SnCu₃ [Pm3̄m, cubic] / DFT (PBEsol) / heat of formation 0.02 eV per atom [experiment: SnCu3 (phase not stated): formation enthalpy -8 kcal/mol (298 K)]